Calculated properties

Crystal & Symmetry & System & Method & Remark & Result \\
\hline
alpha-quartz SiO2 & P3221 & N on O's site next to P on Si's site, charge -1, spin 1/2, about C1 symmetry, nucleus: O with 1 Si at 1.60 Å and 1 P at 1.71 Å, 1.71 Å from the atom with the most spin & r2SCAN on HSE06 geometries & this charge is never the stable one; in a test radical the isotropic part was over 25% off the all-electron value & isotropic hyperfine interaction with the oxygen-17 nucleus -122 MHz; A_dip(¹⁷O) (A∥ = A_iso + 2A_dip) -29.1 MHz \\
baddeleyite-type hafnium dioxide & - & C incorporated on the O sublattice complexed with a vacancy on the O sublattice, charge +1, spin 1/2, on the O site with 4 Hf at a mean 2.20 Å and the O site with 3 Hf at a mean 2.08 Å, about C1 symmetry, nucleus: O with 4 Hf at 2.13 to 2.31 Å, 2.65 Å from the atom with the most spin & PBEsol on HSE06 geometries & this charge is never the stable one & isotropic hyperfine interaction with the oxygen-17 nucleus -26.0 MHz; A_dip(¹⁷O) (A∥ = A_iso + 2A_dip) -12.3 MHz; Voronoi spin population of the atom 0.080 electrons \\
theta-aluminium oxide & C2/m, #12 & N incorporated on the O sublattice, charge 0, spin 1/2, on the O site with 3 Al at a mean 1.79 Å, about Cs symmetry, nucleus: O with 3 Al at 1.75 to 1.88 Å, 2.76 Å from the atom with the most spin, mean of 2 alike & r2SCAN on HSE06 geometries & in a test radical the isotropic part was over 25% off the all-electron value & isotropic hyperfine interaction with the oxygen-17 nucleus -2.03 MHz; A_dip(¹⁷O) (A∥ = A_iso + 2A_dip) -2.65 MHz \\